Computed values

PBE predicts that the (11-20) surface plane of vanadium aluminum carbide MAX phase in P63/mmc (7.2 Å thick film) has a density of states N(E) averaged over approximately EF ± 0.2 eV of 0.722 states/eV per atom.
PBE+D3(BJ) predicts that a neutral S vacancy (site 1 of 3) in WNbS3Se in P3m1 (simulation box of 24 atoms) has a mean radial displacement of the defect's first coordination shell (positive outward) of -0.042 Å and a largest host-atom relaxation distance of 0.046 Å.
MACE-MPA-0 (machine-learned potential) gives Nb5Sb4 in I4/m a formation energy per atom of -0.33 eV per atom.
PBEsol gives the (11-20) surface plane of Al2PSb in R3m (6.2 Å thick film) an average nearest-neighbour interatomic distance of 2.425 Å, a film thickness (nucleus to nucleus) of 4.926 Å and a shortest interatomic distance of 2.321 Å.
PET-OMat-S (machine-learned potential) gives a 2D form of BiSnSbTe4 in R3m (1 monolayer) (remark: doubtful: it includes the strain energy of another functional's geometry) a formation energy per atom of -0.21 eV per atom.
WC predicts that the (11-20) surface plane of In2NP in P3m1 (9.7 Å thick film) has an ionisation energy of 5.05 eV.
PBE gives SnGeSiN4 in P21/m an electron effective mass of 0.30 m_e.
PBEsol predicts that the (110) surface of VMn in Pm-3m (15.9 Å film) (remark: doubtful) has a work function φ of 4.85 eV.
PBEsol predicts that neutral Li at an interstitial site in NaFeO2 (sodium ferrite) in P41212 (simulation box of 32 atoms) (remark: doubtful) has a total spin magnetic moment of the cell of 0.359 Bohr magnetons and a max. atomic spin moment ms of 3.467 Bohr magnetons.
RPBE gives InAl3Ag4Te8 in C2 (remark: doubtful: it includes the strain energy of another functional's geometry) an E_mix (ref. AgInTe2 and AgAlTe2, both I-42d) of 1.301 meV/atom.
LAK gives Cs2Hg2Sb2Se3S3 in Cm (remark: doubtful: it includes the strain energy of another functional's geometry) a formation energy per atom of -0.45 eV per atom.
When Mg0.5Zn0.5O (alloy) is measured, the band gap is 4.5 eV (film, metastable solid solution). HSE06@PBE gives Sn on the Zn site (site 3 of 4) in ZnMgO2 in P3m1 (1-in-12 replacement) a calculated widest DOS gap near the Fermi level EF of 2.007 eV and a calculated E_LUMO − E_HOMO of 2.007 eV.